Computed values

## a-InGaZnO4 cooled at a rate of 270 × 10¹² K/s, O atom (bonded to 2 In and 2 Ga; 3.61 Å from the defect) at an O vacancy with one H 4.0 Å away (charge +1; as H on metal; the missing O was bonded to 1 In and 2 Zn; the metals nearest to the vacant site are Zn at 1.8 Å, In at 2.2 Å, Zn at 2.3 Å, In at 2.8 Å and Ga at 3.1 Å)
LAK on r2SCAN geometries results
remark: such values missed their lab check; a learned potential made the glass; includes a lasting rearrangement of the glass
quadrupole coupling C_Q of ¹⁷O: 1.65 MHz

## a-Ga-Zn-O (cation ratio Ga:Zn = 5:1), O atom (bonded to 2 Ga and 1 Zn at 1.79 to 2.20 Å), sample 3, generated by quenching, no defect introduced
LAK on r2SCAN geometries results
remark: such values missed their lab check; a learned potential made the glass
quadrupole coupling C_Q of ¹⁷O: -4.82 MHz

## amorphous In-Ga-Zn oxide (In:Ga:Zn = 1:2:1), O atom (bonded to 3 Ga and 1 Zn at 1.85 to 2.14 Å), defect-free, quenched sample 7
r2SCAN with semicore states results
remark: such values missed their lab check; a learned potential made the glass
quadrupole coupling C_Q of ¹⁷O: -2.35 MHz

## a-In-Ga-O (cation ratio In:Ga = 3:1), O atom (bonded to 3 In; 2.91 Å from the defect) at interstitial H (charge -1; as H on metal; nearest metals In at 1.9 Å, In at 2.0 Å, Ga at 2.7 Å, In at 3.2 Å and In at 3.2 Å)
HSE06 on r2SCAN geometries results
remark: such values missed their lab check; a learned potential made the glass; usually not the lowest form at this charge; includes a lasting rearrangement of the glass
quadrupole coupling C_Q of ¹⁷O: 4.82 MHz

## a-In-Zn-O (cation ratio In:Zn = 5:1), O atom (bonded to 3 In and 1 Zn at 2.04 to 2.31 Å), sample 3, generated by quenching, no defect introduced
LAK on r2SCAN geometries results
remark: such values missed their lab check; a learned potential made the glass
quadrupole coupling C_Q of ¹⁷O: -1.83 MHz

## amorphous mixed oxide of indium, gallium and zinc in the atomic proportions 1:1:2, O atom (bonded to 2 In and 2 Ga; 3.94 Å from the defect) at an O vacancy with one H 2.1 Å away (charge -1; as H on metal; the missing O was bonded to 1 Ga and 3 Zn; the metals nearest to the vacant site are Ga at 1.5 Å, Zn at 1.7 Å, Zn at 1.8 Å, Zn at 2.0 Å and Zn at 3.3 Å)
r2SCAN results
remark: such values missed their lab check; a learned potential made the glass; it may ionize in a larger cell; metals trap two of the electrons, and in HSE06 such forms are almost never as stable as charge +1; the sign means little, as η is near 1
quadrupole coupling C_Q of ¹⁷O: 2.92 MHz
field-gradient asymmetry η: 0.98

## amorphous mixed oxide of indium, gallium and zinc in the atomic proportions 2:3:1, O atom (neighbours Ga at 1.81 Å (which has 4 O), Zn at 1.90 Å (4 O), Zn at 2.00 Å (3 O); 3.02 Å from the defect) at an O vacancy (charge 0; the missing O was bonded to 2 In, 1 Ga and 1 Zn; nearest metals Zn at 1.4 Å, In at 1.8 Å, In at 2.3 Å, Ga at 2.7 Å and Ga at 3.8 Å)
HSE06 on r2SCAN geometries results
remark: such values missed their lab check; a learned potential made the glass
quadrupole coupling C_Q of ¹⁷O: 4.73 MHz
field-gradient asymmetry η: 0.24

## amorphous mixed oxide of indium, gallium and zinc in the atomic proportions 2:1:3, O atom (bonded to 1 In and 3 Zn; 3.44 Å from the defect) at an O vacancy (charge 0; the missing O was bonded to 3 In and 1 Zn; nearest metals In at 1.9 Å, Zn at 2.3 Å, In at 2.4 Å, In at 2.5 Å and Zn at 2.8 Å)
HSE06 on r2SCAN geometries results
remark: such values missed their lab check; a learned potential made the glass; it may ionize in a larger cell
quadrupole coupling C_Q of ¹⁷O: 2.74 MHz

## a-In-Ga-O (cation ratio In:Ga = 1:5), O atom (neighbours Ga at 1.88 Å (which has 4 O), Ga at 2.04 Å (4 O), Ga at 2.04 Å (4 O), In at 2.19 Å (6 O); 2.34 Å from the defect) at interstitial H (charge -1; as H on metal; nearest metals Ga at 1.6 Å, Ga at 1.9 Å, Ga at 2.6 Å, Ga at 2.9 Å and Ga at 3.0 Å)
r2SCAN results
remark: such values missed their lab check; a learned potential made the glass; usually not the lowest form at this charge; the sign means little, as η is near 1
quadrupole coupling C_Q of ¹⁷O: -2.29 MHz
field-gradient asymmetry η: 0.93

## a-In-Ga-O (cation ratio In:Ga = 1:2), O atom (bonded to 2 In and 1 Ga; 3.39 Å from the defect) at interstitial H (charge -1; as a hydroxyl; nearest metals Ga at 2.4 Å, Ga at 2.5 Å, Ga at 2.6 Å, Ga at 2.6 Å and In at 2.8 Å)
HSE06 on r2SCAN geometries results
remark: such values missed their lab check; a learned potential made the glass; metals trap two of the electrons, and in HSE06 such forms are almost never as stable as charge +1; includes a lasting rearrangement of the glass
quadrupole coupling C_Q of ¹⁷O: 3.50 MHz

## amorphous In-Zn oxide (In:Zn = 2:1), O atom (bonded to 4 In; 3.10 Å from the defect) at interstitial H (charge -1; as a hydroxyl; nearest metals In at 2.4 Å, In at 2.6 Å, Zn at 2.7 Å, Zn at 2.7 Å and In at 2.8 Å)
HSE06 on r2SCAN geometries results
remark: such values missed their lab check; a learned potential made the glass; it may ionize in a larger cell; metals trap two of the electrons, and in HSE06 such forms are almost never as stable as charge +1; the sign means little, as η is near 1
quadrupole coupling C_Q of ¹⁷O: -2.38 MHz

## amorphous mixed oxide of indium, gallium and zinc in the atomic proportions 5:1:6, O atom (of a hydroxyl; neighbours In at 2.09 Å (which has 6 O), Zn at 2.12 Å (4 O), In at 2.34 Å (5 O); H at 0.975 Å; 0.98 Å from the defect) at interstitial H (charge -1; as a hydroxyl; nearest metals Zn at 2.4 Å, In at 2.4 Å, Zn at 2.4 Å, In at 2.5 Å and Zn at 2.9 Å)
LAK on r2SCAN geometries results
remark: such values missed their lab check; a learned potential made the glass; the structure isn't a minimum in HSE06; it may ionize in a larger cell; metals trap two of the electrons, and in HSE06 such forms are almost never as stable as charge +1
quadrupole coupling C_Q of ¹⁷O: -5.85 MHz
field-gradient asymmetry η: 0.41

## a-Ga-Zn-O (cation ratio Ga:Zn = 1:2), O atom (bonded to 2 Ga and 1 Zn; 3.64 Å from the defect) at an O vacancy (charge 0; the missing O was bonded to 4 Zn; nearest metals Zn at 1.4 Å, Zn at 1.4 Å, Zn at 1.7 Å, Zn at 3.1 Å and Zn at 3.4 Å)
LAK on r2SCAN geometries results
remark: such values missed their lab check; a learned potential made the glass; the sign means little, as η is near 1
quadrupole coupling C_Q of ¹⁷O: -4.16 MHz

## amorphous In-Zn oxide (In:Zn = 1:2), O atom (bonded to 2 In and 2 Zn at 1.93 to 2.30 Å) (the higher in coupling of 2 such), defect-free, quenched sample 4
r2SCAN with semicore states results
remark: such values missed their lab check; a learned potential made the glass
quadrupole coupling C_Q of ¹⁷O: 3.41 MHz

## amorphous In-Ga oxide (In:Ga = 2:1), O atom (bonded to 1 In and 2 Ga; 2.69 Å from the defect) at interstitial H (charge +1; as a hydroxyl; nearest metals Ga at 2.4 Å, Ga at 2.4 Å, Ga at 2.4 Å, In at 2.8 Å and In at 2.9 Å)
HSE06 on r2SCAN geometries results
remark: such values missed their lab check; a learned potential made the glass
quadrupole coupling C_Q of ¹⁷O: 4.71 MHz

## a-In-Zn-O (cation ratio In:Zn = 1:3), O atom (bonded to 3 In; 2.67 Å from the defect) at an O vacancy with one H 2.4 Å away (charge -1; as H on metal; the missing O was bonded to 1 In and 3 Zn; the metals nearest to the vacant site are In at 1.7 Å, Zn at 1.8 Å, Zn at 2.0 Å, Zn at 2.3 Å and In at 3.3 Å)
HSE06 on r2SCAN geometries results
remark: such values missed their lab check; a learned potential made the glass; it may ionize in a larger cell; metals trap two of the electrons, and in HSE06 such forms are almost never as stable as charge +1
quadrupole coupling C_Q of ¹⁷O: 5.16 MHz

## amorphous mixed oxide of indium, gallium and zinc in the atomic proportions 10:1:1, O atom (bonded to 4 In; 3.78 Å from the defect) at two interstitial H from a split H2 (charge 0; as one H on metal and a hydroxyl; the metals nearest to either H are In at 1.9 Å, In at 2.0 Å, In at 2.5 Å, In at 2.6 Å and In at 2.7 Å)
HSE06 on r2SCAN geometries results
remark: such values missed their lab check; a learned potential made the glass
quadrupole coupling C_Q of ¹⁷O: 2.57 MHz

## amorphous In-Zn oxide (In:Zn = 1:1), O atom (bonded to 3 In and 1 Zn; 3.59 Å from the defect) at interstitial H (charge +1; as a hydroxyl; nearest metals Zn at 2.5 Å, Zn at 2.6 Å, Zn at 2.6 Å, In at 2.6 Å and In at 2.8 Å)
r2SCAN results
remark: such values missed their lab check; a learned potential made the glass; the sign means little, as η is near 1
quadrupole coupling C_Q of ¹⁷O: 2.34 MHz
field-gradient asymmetry η: 0.97

## amorphous mixed oxide of indium, gallium and zinc in the atomic proportions 2:1:2, O atom (bonded to 2 In and 1 Zn; 2.92 Å from the defect) at interstitial H (charge -1; as a hydroxyl; nearest metals Zn at 2.4 Å, In at 2.5 Å, Zn at 2.6 Å, Zn at 3.0 Å and In at 3.0 Å)
HSE06 on r2SCAN geometries results
remark: such values missed their lab check; a learned potential made the glass; it may ionize in a larger cell; metals trap two of the electrons, and in HSE06 such forms are almost never as stable as charge +1; includes a lasting rearrangement of the glass
quadrupole coupling C_Q of ¹⁷O: -3.06 MHz

## amorphous Ga-Zn oxide (Ga:Zn = 1:5), O atom (bonded to 4 Zn; 2.87 Å from the defect) at an O vacancy holding one H (charge -1; as H on metal; the missing O was bonded to 2 Ga and 1 Zn; nearest metals Ga at 1.6 Å, Zn at 2.0 Å, Ga at 2.9 Å, Zn at 3.0 Å and Zn at 3.3 Å)
HSE06 on r2SCAN geometries results
remark: such values missed their lab check; a learned potential made the glass; metals trap two of the electrons, and in HSE06 such forms are almost never as stable as charge +1
quadrupole coupling C_Q of ¹⁷O: 2.49 MHz

## amorphous mixed oxide of indium, gallium and zinc in the atomic proportions 3:2:1, O atom (bonded to 2 In and 1 Ga at 1.82 to 2.22 Å), sample 6, generated by quenching, no defect introduced
r2SCAN with semicore states results
remark: such values missed their lab check; a learned potential made the glass
quadrupole coupling C_Q of ¹⁷O: 5.60 MHz

## a-Ga2O3, O atom (bonded to 3 Ga at 1.84 to 1.95 Å), sample 6, generated by quenching, no defect introduced
r2SCAN with semicore states results
remark: such values missed their lab check; a learned potential made the glass
quadrupole coupling C_Q of ¹⁷O: 4.92 MHz

## amorphous mixed oxide of indium, gallium and zinc in the atomic proportions 1:3:2, O atom (bonded to 3 Ga; 2.86 Å from the defect) at interstitial H (charge +1; as a hydroxyl; nearest metals Ga at 2.4 Å, In at 2.5 Å, In at 2.5 Å, Zn at 2.7 Å and Ga at 2.9 Å)
r2SCAN results
remark: such values missed their lab check; a learned potential made the glass
quadrupole coupling C_Q of ¹⁷O: 5.85 MHz
field-gradient asymmetry η: 0.23

## amorphous Ga-Zn oxide (Ga:Zn = 2:1), O atom (bonded to 3 Ga; 2.56 Å from the defect) at interstitial H (charge -1; as H on metal; nearest metals Zn at 1.6 Å, Ga at 1.8 Å, Ga at 2.9 Å, Zn at 3.1 Å and Zn at 3.2 Å)
LAK on r2SCAN geometries results
remark: such values missed their lab check; a learned potential made the glass; usually not the lowest form at this charge
quadrupole coupling C_Q of ¹⁷O: 5.36 MHz